First-principles data

crystal  system  theory  remark  ¹⁷O quadrupolar coupling constant C_Q [MHz]
am-InGaZnO4  O atom (bonded to 1 In, 1 Ga and 2 Zn; to 1 In, 1 Ga and 1 Zn without the defect; 3.75 Å from the defect) at interstitial H (charge +1; as a hydroxyl; nearest metals Zn at 2.2 Å, Zn at 2.4 Å, In at 2.5 Å, Ga at 2.7 Å and Ga at 2.8 Å)  LAK on r2SCAN geometries  such values missed their lab check; a learned potential made the glass  -2.79